Calculated properties

At the harmonic transition-state theory on RPBE//rev-vdW-DF2 level, the reaction Ru(dmpd)2* → Ru(dmpd)* + dmpd* on Ru(0001) precovered with 1.3 dmpd per nm² (1.59 nm² cell, dmpd: 2,4-dimethylpentadienyl) (remark: the saddle is mainly another motion than the bond's breaking; may be too fast, as any rise to the separated fragments isn't counted; the reactant is unbound in this method, so this means little) shows a log10 of the forward rate constant in s⁻¹ (200 °C) of -1.2, a log10 of the forward rate constant in s⁻¹ (300 °C) of 1.3 and a log10 of the forward rate constant in s⁻¹ (400 °C) of 3.1. At the harmonic transition-state theory on r2SCAN+rVV10//rev-vdW-DF2 level, the surface reaction PH2_ads → PH_ads + H_ads on CoSi2(110), Co/Si termination (remark: the same calculation in rev-vdW-DF2 missed its lab check on barriers) shows a log10 of the forward rate constant in s⁻¹ (200 °C) of 9.5, a log10 of the forward rate constant in s⁻¹ (300 °C) of 10.2, a log10 of the forward rate constant in s⁻¹ (400 °C) of 10.7 and a log10 of the backward rate constant in s⁻¹ (300 °C, per site at unit coverages) of 8.6. According to harmonic transition-state theory on rev-vdW-DF2, Mo(N(CH3)2)4* -> Mo(CH3NCH2)(N(CH3)2)3* + H* on Mo(110) with 5.7×10¹⁴ CH3 cm⁻² preadsorbed (supercell area of 1.75 nm²) (remark: this method missed its lab check on clean surfaces' barriers; may be too fast, as any rise to the separated fragments isn't counted) has a log10 of the forward rate constant in s⁻¹ (200 °C) of 10.4, a log10 of the forward rate constant in s⁻¹ (300 °C) of 10.7 and a log10 of the forward rate constant in s⁻¹ (400 °C) of 11.0. At the harmonic transition-state theory on rev-vdW-DF2 level, the reaction CH2CH* + O* → C2H2* + OH* on the Ir(100) surface (remark: this method missed its lab check on barriers) shows a log10 of the forward rate constant in s⁻¹ (200 °C, per site at unit coverages) of 3.2, a log10 of the forward rate constant in s⁻¹ (300 °C, per site at unit coverages) of 4.9, a log10 of the forward rate constant in s⁻¹ (400 °C, per site at unit coverages) of 6.2 and a log10 of the backward rate constant in s⁻¹ (300 °C, per site at unit coverages) of -1.2. At the harmonic transition-state theory on optB88-vdW//rev-vdW-DF2 level, the reaction CH2CHCCH* → CH2CHCC* + H* on Al-terminated Ni2Al3(10-11) (remark: the same calculation in rev-vdW-DF2 missed its lab check on barriers) shows a log10 of the forward rate constant in s⁻¹ (200 °C) of -2.0, a log10 of the forward rate constant in s⁻¹ (300 °C) of 0.8, a log10 of the forward rate constant in s⁻¹ (400 °C) of 2.7, a log10 of the backward rate constant in s⁻¹ (300 °C, per site at unit coverages) of 2.7 and a log10 of the reaction probability per collision from the gas (300 °C) of 0.0. At the harmonic transition-state theory on rev-vdW-DF2 level, bond cleavage in CH3CH(CH3)OH* yielding CH3C(CH3)OH* and H* on the (111) facet of Rh after preadsorption of 1.9 C5H4Et per nm² (supercell area of 1.57 nm²) (remark: this method missed its lab check on clean surfaces' barriers; may be too fast, as any rise to the separated fragments isn't counted) shows a log10 of the forward rate constant in s⁻¹ (200 °C) of 6.0, a log10 of the forward rate constant in s⁻¹ (300 °C) of 7.2 and a log10 of the forward rate constant in s⁻¹ (400 °C) of 8.1. According to harmonic transition-state theory on r2SCAN+rVV10//rev-vdW-DF2, the reaction Ni(CH2CHCH2)2* → Ni(CH2CHCH2)* + CH2CHCH2* on Ni/Si-terminated NiSi(111) precovered with 2.6 H per nm² (1.16 nm² cell) (remark: the same calculation in rev-vdW-DF2 missed its lab check on clean surfaces' barriers; the layer rearranges into a higher form than its reference, and a lower one may exist; may be too fast, as any rise to the separated fragments isn't counted) has a log10 of the forward rate constant in s⁻¹ (200 °C) of 8.0, a log10 of the forward rate constant in s⁻¹ (300 °C) of 8.8, a log10 of the forward rate constant in s⁻¹ (400 °C) of 9.3 and a log10 of the reaction probability per collision from the gas (300 °C, if the layer doesn't block it) of 0.0. At the harmonic transition-state theory on optB88-vdW//rev-vdW-DF2 level, the reaction Ti(CH3)2Cp2* → Ti(cyclo[CCHCHCHCH])(CH3)2(Cp)* + H* on Si-terminated C54-TiSi2(111) precovered with 13.2 H per nm² (supercell area of 1.82 nm²) (remark: the same calculation in rev-vdW-DF2 missed its lab check on clean surfaces' barriers; the surface itself rearranges; the layer rearranges into a lower form than its reference; the layer has a lower arrangement that the search missed; counts from the reactant's rearranged layer; the top may be too high, as its layer is in a higher form than the reactant's; the search may have missed a lower arrangement of the layer; may include a further rebuilding of the surface; may be too fast, as any rise to the separated fragments isn't counted) shows a log10 of the forward rate constant in s⁻¹ (200 °C) of -4.8, a log10 of the forward rate constant in s⁻¹ (300 °C) of -1.9 and a log10 of the forward rate constant in s⁻¹ (400 °C) of 0.2. According to harmonic transition-state theory on r2SCAN+rVV10//rev-vdW-DF2, the reaction Cu(hfac)2* → Cu(CF3C(O)CC(CF3)O)(hfac)* + H* on Al-terminated θ-CuAl2(001) precovered with 10.9 H per nm² (1.83 nm² cell, hfac: hexafluoroacetylacetonate) (remark: the same calculation in rev-vdW-DF2 missed its lab check on clean surfaces' barriers; the surface itself rearranges; the layer rearranges into a higher form than its reference, and a lower one may exist; it may split as it lands; the barrier may be too high, as the path starts above the reactants' lowest state; a lower path, on which other bonds change too, may exist; may be too fast, as any rise to the separated fragments isn't counted; further bonds break past the saddle) has a log10 of the forward rate constant in s⁻¹ (200 °C) of -27.0, a log10 of the forward rate constant in s⁻¹ (300 °C) of -19.8 and a log10 of the forward rate constant in s⁻¹ (400 °C) of -14.7. At the harmonic transition-state theory on RPBE//rev-vdW-DF2 level, the surface reaction CH3C(CH)OH_ads → CH3C(CH)O_ads + H_ads on RuAl(110), Al/Ru termination shows a log10 of the forward rate constant in s⁻¹ (200 °C) of 7.9, a log10 of the forward rate constant in s⁻¹ (300 °C) of 8.8, a log10 of the forward rate constant in s⁻¹ (400 °C) of 9.4 and a log10 of the backward rate constant in s⁻¹ (300 °C, per site at unit coverages) of 0.7. At the harmonic transition-state theory on RPBE//rev-vdW-DF2 level, the dissociation of Al(N(CH3)2)3Cl* into Al(N(CH3)2)2Cl* and N(CH3)2* on Al-terminated NiAl(100) shows a log10 of the forward rate constant in s⁻¹ (200 °C) of 6.1, a log10 of the forward rate constant in s⁻¹ (300 °C) of 7.4, a log10 of the forward rate constant in s⁻¹ (400 °C) of 8.2 and a log10 of the backward rate constant in s⁻¹ (300 °C, per site at unit coverages) of -2.4.